According to SevenNet-0 (machine-learned potential), the neutral C_S defect in rhombohedral Sc8C3NS3 (R-3m, #166) (supercell size: 30 atoms, reference: pure elements) has a defect formation energy of 3.67 eV.